Calculated properties

* stepped silicon (001)-(2×1) surface, rebonded SB edge structure, all other surface sites capped by H, reaction Al(CH3)3(g) → Al(CH3)2* + CH3* (dissociative adsorption) at two neighbouring rebonded atoms at a step's foot (bare Si and bare Si), 4.73 nm² cell: r2SCAN+rVV10 new Al-Si bond length in the product 2.45 Å, new C-Si bond length in the product 1.89 Å